First-principles data

Mg3CuAl3Ge2 (P-62m), (10-10) surface, 17.4 Å film
functional: AM05
remark: doubtful: it includes the strain energy of another functional's geometry
surface energy γ: 0.91 J m⁻²

monoclinic SrIrRh2In4 (C2/m)
functional: hybrid DFT (HSE06)
cell volume per atom: 21.5 Å³ per atom

orthorhombic Cu4Zn2SiGeS4Te4 (Amm2)
functional: r2SCAN-L
cell volume per atom: 22.5 Å³ per atom

tetragonal Fe2Co5RuGa8 (I4/mmm)
functional: DFT (r2SCAN)
remark: doubtful
spin polarisation of the electronic states near the Fermi level: -13.99 %